Calculated properties

Ge2Se3 [R-3m, rhombohedral] was studied in r2SCAN, from the optical spectrum, where its ω_p,intra equals 4.06 eV.
indium sulfide (In6S7) [Pmmn, orthorhombic] was studied in DFT-r2SCAN, where its density equals 3.61 g/cc, its signed distance to the hull of all other phases (positive above) equals 70 meV atom⁻¹ and its atomisation energy per atom equals 3.36 eV/atom.
beryllium aluminum sulfide (BeAl2S4) [Fd-3m, cubic] was studied in G0W0@r2SCAN, with spin-orbit coupling where it matters, averaged at 300 K, over all directions, where its direction-averaged hole mass from G0W0 equals 0.66 mₑ.
Within DFT-r2SCAN, calcium scandium oxide (Ca2ScO3) [Immm, orthorhombic] is found to have a volume of 13 Å³ per atom.